CaPbS2 (space group P4/mmm) | PBEsol (remark: doubtful) | energy of mixing from CaS and PbS in the Fm-3m structure 13.89 meV/atom